Computed values

crystal  symmetry  case  method  remark  EA [eV]
SrTiF6 (strontium titanium fluoride)  R-3m  (11-20) surface, film thickness 10.7 Å  HSE06  -  4.4
SnZnTe2 (tin zinc telluride)  P63mc  isolated sheet, 2L  TM  doubtful  5.4
InAl3P3Sb(11-20) surface  R3m  film thickness 6.1 Å  GGA-PBEsol  -  5.0
ordered CdSe0.4Te0.6(100) surface  Imm2  film thickness 9.0 Å  vdW-DF2  -  4.6